First-principles data

Task: estimate the HISS result for V_In with 2 added H near the a-HfO2/a-In2O3 interface (at a depth of 3.0 Å in amorphous In2O3 from interface 1) (remark: one site in one model; the glass itself may hold the carrier; includes a wider rearrangement of the stack; the same calculation in HSE06 missed its lab check).
Answer: transition level above valence band of amorphous In2O3 (+1/-1) 2.41 eV

Q: What does r2SCAN give for zirconium nitride (ZrN) (Fm-3m) ([211] tensile deformation with full transverse and shear relaxation)?
A: The true tensile stress (at 15% tensile strain) is 35.1 GPa, the true tensile stress (at 16% tensile strain) is 35.1 GPa, the true tensile stress (at 17.5% tensile strain) is 34.9 GPa and the true tensile stress (at 20% tensile strain) is 32.9 GPa.

Task: estimate the PBE0-D3(BJ)//ωB97X-D3(BJ) result for the reactant complex of the gas-phase protolysis W(OH)3Cl3 + H2O → W(OH)4Cl2 + HCl (singlet) (remark: not checked against measurements).
Answer: enthalpy at 298 K relative to the separated reactants -54.4 kJ/mol

Q: What does RPBE on r2SCAN geometries give for Ag migration by the vacancy mechanism in NbSi2 (P6222) (on Nb's site, paired with a vacancy of Nb) (remark: not checked against measurements)?
A: The solute-vacancy binding energy (positive if they attract) is 0.15 eV.

Q: What does PBEsol ΔSCF on HSE06 geometries give for a Si atom (bonded to 4 O at 1.59 to 1.64 Å; 2.2 Å from the defect's centre; 1.5 Å into the amorphous SiO2 from the interface) at an O vacancy (charge +2; 0.6 Å into the amorphous SiO2 from the interface) in a stack of orthorhombic Hf0.5Zr0.5O2(100) on amorphous SiO2 (remark: atoms' shifts narrowly missed their lab check; one small model of the interface; the alloy is an ordered stand-in; includes a wider rearrangement of the stack; atoms move off their sites; the frozen core made Si's shifts 12% too large in test molecules)?
A: The core-level Si 2p binding-energy shift (relative to the same atom without the defect) is 0.41 eV, the initial-state part of the Si 2p shift (relative to the same atom without the defect) is 0.38 eV and the final-state (screening) part of the Si 2p shift (relative to the same atom without the defect) is 0.03 eV.

Q: What does r2SCAN+rVV10 give for an I atom (in H2ISi; bonded to Si, and to Ti of the surface) of reacted SiH2I2 (split into H2ISi (on O and Ti) and I (on Ti)) on bare TiO2 anatase (101) surface (adsorbed at an areal density of 0.86/nm²) (remark: other products may be lower)?
A: The bond length I-Si is 2.48 Å, the bond length I-Ti (to the surface) is 3.22 Å and the height above the adsorbate-free surface's top heavy atom is 2.2 Å.

Task: estimate the r2SCAN result for the (N(O) + N(O)) complex in alpha-quartz germanium dioxide (charge +1, C1 symmetry, atom: the other of the defect's two N, with 1 N and 2 Ge as neighbours).
Answer: on-site force constant (stiffest axis, with all other atoms held) 37.7 eV/Å², on-site force constant (middle axis, with all other atoms held) 24.7 eV/Å² and on-site force constant (softest axis, with all other atoms held) 5.54 eV/Å²

Q: What does RPBE give for boron nitride (BN) (P6_3mc) (wurtzite)?
A: The lattice constant a is 2.568 Å and the lattice constant c is 4.245 Å.